Simulation summary

| Crystal | Case | Method | Remark | ¹⁷O quadrupolar coupling constant C_Q [MHz] | η (EFG) |
|---|---|---|---|---|---|
| InGaZnO4 (amorphous, low density, 4.75 g/cm³) | O atom (bonded to 1 In and 2 Zn at 1.83 to 2.03 Å), defect-free quenched configuration #2 | r2SCAN | such values missed their lab check; a learned potential made the glass | 5.29 | 0.36 |